{"formula": "Ni at the Σ9 (114)[1-10] symmetric tilt grain boundary in fcc Rh", "case": "substituting for Rh, 3.26 solute atoms per nm²", "xc": "DFT-PBEsol", "remark": "the functionals differ on the solute's moment", "magnetic moment at the Ni solute site [μB]": 0.06}